First-principles data

Calculations on randomly distributed H interstitials in WSi2 (tungsten disilicide) [I4/mmm] (3.2 defects per 100 lattice sites) with r2SCAN on PBEsol geometries yield a N(E_F) of 0.12 states/(eV atom).